r2SCAN run on RhNi₄(1 1 0) surface (I4/m), film thickness 7.9 Å finished: calculated VBM–CBM gap = 0.00 eV
r2SCAN run on ordered AlP₀.₅As₀.₅ (R3̄m) finished: ΔE_f = -0.32 eV atom⁻¹
HSE06 run on ScHfGe₄(0 1 0) surface (Amm2), film thickness 5.7 Å (remark: doubtful: the cells may differ in a second way, such as a distortion that only some of them made, so their differences needn't come from the stated change) finished: average DOS within approximately ±0.2 eV of the Fermi level = 0.539 states/eV per atom
EAM (force field) run on PtAg₂(1 0 0) surface (P2/m), film thickness 20.8 Å finished: surface energy per unit area = 1.08 J/m²